| Formula | Symmetry | Case | Functional | Remark | Result |
|---|---|---|---|---|---|
| ZnYAl₄ | Immm | - | PBEsol | - | density of states within about 0.2 eV of the Fermi energy 0.347 states/eV per atom; G_Hill 36.22 GPa; VRH-averaged elastic modulus E 93.77 GPa; ħω_p (directional average) 5.363 eV; direction-averaged ρλ 14.33 10⁻¹⁶ Ω m²; Poisson's ratio (Voigt–Reuss–Hill average) 0.294 |
| Zr₃C₂N | I4/mmm | - | optB86b-vdW | - | density of states within about 0.2 eV of the Fermi energy 0.229 states/eV per atom |
| SiGe | R3 | at 5 GPa | LDA | - | density of states within about 0.2 eV of the Fermi energy 0.161 states/eV per atom |
| VSnS₃Se | P3m1 | same cell size and shape as VPtS₃Se | SCAN+rVV10 | - | density of states within about 0.2 eV of the Fermi energy 0.220 states/eV per atom; spin polarisation of the electronic states near the Fermi level 88.73 %; highest spin moment of any atom 1.319 μB |
| Nb5Mo | Cmmm | - | r²SCAN+SOC | - | density of states within about 0.2 eV of the Fermi energy 1.223 states/eV per atom |
| Ta2Si | I4/mcm | - | vdW-DF3-opt2 | - | density of states within about 0.2 eV of the Fermi energy 0.579 states/eV per atom |
| MnFe₂Co₃ | P4/mmm | - | BLYP | - | density of states within about 0.2 eV of the Fermi energy 0.479 states/eV per atom; spin polarisation of the electronic states near the Fermi level -12.00 %; highest spin moment of any atom 3.161 μB |
| CaCuF₆ | R3̄ | -0.8% (0001) biaxial strain | r²SCAN+D3(BJ)-ATM | doubtful: the average over energy may be far from the value at the Fermi level itself, and can even change the other way | density of states within about 0.2 eV of the Fermi energy 0.629 states/eV per atom |